YPdNiIn [F-43m], (110) surface, 4.6 Å film; r²SCAN+rVV10; work function 3.23 eV
triclinic Cu2SrBaO8 [P1, #1]; LDA+U (remark: doubtful: it includes the strain energy of another functional's geometry); energy of mixing from BaCuO4 and SrCuO4 in the P-1 structure 8.415 meV/atom
orthorhombic Sn2Ir2Ce [Cmme, #67]; EV93; largest spin moment on one atom 0.767 μB
rhombohedral YB [R-3m, #166], substitutional gallium on the boron site, 1 in 14; r²SCAN+SOC; density of states within about 0.4 eV of the Fermi level 0.692 states/eV per atom
Hf3ZrV4C6N2 [Pm]; PET-OMAD-S (machine-learned potential); energy of formation -0.98 eV/atom
trigonal Pd2PtCo3 [P3m1, #156], substitutional zinc on the palladium site (site 1 of 2), 25% Zn; LDA; density of states within about 0.4 eV of the Fermi level 1.137 states/eV per atom; spin polarisation near the Fermi level -55.50 %; net spin moment of the cell 11.33 μB; largest spin moment on one atom 1.864 μB
trigonal YSiTe3 [P-31m, #162], ultrathin sheet, 1 layer; LDA+SOC; ionization energy 5.57 eV
tetragonal RuSrO3 [I4/mcm, #140], substitutional aluminum on the ruthenium site, 25% Al; PBEsol; density of states within about 0.4 eV of the Fermi level 0.441 states/eV per atom; spin polarisation near the Fermi level -3.66 %; net spin moment of the cell 4.878 μB; largest spin moment on one atom 1.397 μB
orthorhombic PdTiSi [Pnma, #62], substitutional niobium on the titanium site, 1 in 8; r2SCAN; substitution energy 0.46 eV
trigonal Ge4Ga4Bi4Se3S [P3m1, #156]; r²SCAN+D3(BJ) (remark: doubtful); hole mass (harmonic mean over directions) 0.257 m_e
cubic Ag3Te [Pm-3m, #221]; PET-MAD-S 1.6 (machine-learned potential); energy of formation 0.02 eV/atom
tetragonal MoTa (100) [P4/nmm, #129], 9.6 Å film; HSE06; calculated band gap 0.00 eV
beta-Nb2C; r2SCAN; energy of formation -0.61 eV/atom; vs lab value: Nb2C (phase not stated): formation enthalpy -186.3 kJ/mol (298 K)
tetragonal Sn3CdTe4 (110) [P4/mmm, #123], 6.2 Å film; TASK; electron affinity 3.66 eV
monoclinic HgCd4S3Te2 [Cm, #8], substitutional arsenic on the tellurium site (next to 2 Cd and 2 Hg), 1 in 6; PBEsol (remark: doubtful); substitution energy 0.97 eV
monoclinic Ge6Si5C [Pm, #6], neutral silicon vacancy (site 1 of 5), 72-atom cell, from the pure elements; PBEsol (remark: doubtful: a label or description may not fit the structure that was computed); defect formation energy 1.69 eV